First-principles data

r²SCAN ΔSCF on HSE06 geometries run on SiO2 film on the Si(110) substrate, Si atom (bonded to 1 H at 1.65 Å and 4 Si at 2.34 to 2.53 Å; bonded to the added H; 4.5 Å into the Si from the interface) at interstitial H (charge -1; 4.5 Å into the Si from the interface) in a stack (remark: atoms' shifts narrowly missed their lab check; one small model of the interface; the frozen core made Si's shifts 12% too large in test molecules) finished: binding-energy shift of the Si 2p photoemission line from its mean position in the defect-free Si interior = -0.40 eV